DFT results

[rev-vdW-DF2//r2SCAN+rVV10] initially bare Cu(100), after adsorbing 23.7 O per nm², removal of one surface atom as Cu(g), 1.01 nm² cell (remark: not checked against measurements; a rebuilt layer, which a real surface needn't reach; an upper bound; its electronic state is in doubt; r2SCAN+rVV10's magnetism here may be an artefact): lowest-energy removal cost among the sites examined, any ligands taken off the surface = 3.94 eV
[transition-state theory on r2SCAN+rVV10] amorphous HfO₂ film surface with an areal OH density of 6.7/nm², MoO2Cl2 adsorbed on a full inhibitor layer of ethanol (bound by EtOH + OH* → C2H5O* + H2O; 5.9 per nm²), surface cell area 1.19 nm², p = 10 Pa (remark: not checked against measurements; one patch of a glass that a learned potential made; with estimated vibrations): log10 of the equilibrium site occupancy (fraction of sites) by the intact molecule at 400 °C, neglecting reactions = -9.3
[r²SCAN] interstitial H in amorphous InGaZnO4 of low density (5.24 g/cm³), charge +1, as a hydroxyl whose O is bonded to Ga at 1.96 Å, Zn at 2.04 Å, In at 2.52 Å, with the next O 2.06 Å from H (remark: a learned potential made the glass; this method's wavenumbers just missed their lab check): calculated harmonic O-H stretch frequency = 3404 cm⁻¹, d_O-H = 0.984 Å, net charge on H by Bader partitioning = 0.62 e
[r2SCAN molecular dynamics] amorphous SiO2 with 4.1 Si-CH3 per nm², recoil ejection of CH3 from the surface, kick along the outward normal to the group CH3 as a whole, which has 1 C-Si bond to the surface and whose C lies 0.82 Å below the highest atom, 1.45 nm² cell at 0 K, one trajectory after a recoil of 4.993 eV (remark: a learned potential made the glass): CH₃ restoring force (t = 6.85 fs) = 3.40 eV/Å, CH₃ restoring force (t = 14.71 fs) = 3.07 eV/Å, CH₃ restoring force (t = 26.71 fs) = 1.45 eV/Å, CH₃ restoring force (t = 43.21 fs) = 0.55 eV/Å
[LAK on r2SCAN geometries] amorphous In-Ga-Zn oxide (In:Ga:Zn = 1:1:2), Zn atom (neighbours O at 1.93, 1.94, 1.97 and 2.07 Å; nearest metal Zn at 2.87 Å; 2.25 Å from the defect) at interstitial H (charge +1; as a hydroxyl; nearest metals Zn at 2.2 Å, Zn at 2.5 Å, Zn at 2.5 Å, In at 2.7 Å and Zn at 3.1 Å) (remark: such values missed their lab check; a learned potential made the glass): ⁶⁷Zn quadrupolar coupling constant C_Q = 15.0 MHz, η_Q = 0.65
[rev-vdW-DF2] O substituting for one Ti atom 4.5 Å beneath the Si-terminated (021) surface of C49-TiSi₂, axes a < c < b, O relaxes off the site (remark: the real surface would probably be partly covered by its own adatoms): height of the oxygen atom over the uppermost atoms of the pristine surface = -4.09 Å, deviation of the oxygen atom from the regular lattice position = 1.30 Å, shortest O–Si distance = 1.79 Å, atoms-in-molecules (AIM) charge of oxygen = -1.71 e, largest atomic displacement in the host lattice = 0.62 Å
[HSE06+rVV10 on r2SCAN+rVV10 geometries] isolated Zn atom on defective free-standing ML 1T-HfS₂ (one V_S, upper S sublayer) (remark: the same calculation in r2SCAN+rVV10 missed its lab check): E_b at the lowest-energy site, relative to the free atom (positive = bound) = 1.16 eV, transition-state energy for penetration relative to the free atom = 0.93 eV, ΔE_min (ref. adatom on pristine sheet) = -0.97 eV, energy relative to an adatom on the pristine sheet at the transition state for passing through = 1.13 eV
[r²SCAN] amorphous InZnO_x (In/Zn = 1/2), In atom (neighbours O at 2.04, 2.11, 2.16 and 2.29 Å; nearest metal Zn at 2.83 Å; 2.13 Å from the defect) with the most spin in its sphere at an O vacancy (charge +1; the missing O was bonded to 4 In; nearest metals In at 1.9 Å, In at 2.1 Å, In at 2.5 Å, Zn at 2.9 Å and In at 2.9 Å) (remark: not checked against measurements; a learned potential made the glass; it may ionize in a larger cell; this method's Ga and In couplings were 30 to 70% too small in two measured radicals; the isotropic part lacks core polarization; this form is never the stable one in HSE06): isotropic ¹¹⁵In HFCC = 1855 MHz, smallest-magnitude eigenvalue of the In-115 hyperfine matrix = 1797 MHz, ¹¹⁵In hyperfine coupling tensor principal component (intermediate in magnitude) = 1802 MHz, largest-magnitude principal value of the ¹¹⁵In hyperfine tensor = 1965 MHz